| Crystal | Space group | System | Theory | Remark | Result |
|---|---|---|---|---|---|
| trigonal ordered In0.5Al0.5As | No. 156 | - | SCAN | - | cell volume per atom 25 A^3/atom |
| HfNiGe | Pnma | - | MS-PBEl | doubtful: the average over energy may be far from the value at the Fermi level itself, and can even change the other way | near-Fermi-level density of states (DOS, window half-width ≈ 0.4 eV) 0.382 states/eV per atom |
| hexagonal Ta2Co3Si | No. 194 | - | GGA-PBEsol | - | cell volume per atom 12 A^3/atom |
| monoclinic SrMoWS6 | No. 12 | - | PBEsol+DMFT | - | calculated band gap 0.4 eV |
| Na5PO4Te | P4/nmm | on the lattice of Ag5PO4Te | HSEsol+SOC | - | calculated band gap 4.1 eV |
| Na2MnSiSe4 | P-4 | +0.5% biaxial strain in the (100) plane | GGA-PBEsol | - | cell volume per atom 26 A^3/atom |
| triclinic C4H5N3O2 | No. 1 | under 2 GPa | PBEsol+D3(BJ) | - | calculated band gap 2.0 eV |
| tetragonal YbMn2Sn2 | No. 139 | - | MACE-MPA-0 (machine-learned potential) | not the ground state | VRH shear modulus G 20.33 GPa; polycrystalline Young's modulus (Hill) 51.37 GPa; elastic stiffness c11 43.78 GPa; elastic stiffness c12 27.80 GPa; elastic stiffness c13 24.81 GPa; elastic stiffness c33 99.07 GPa |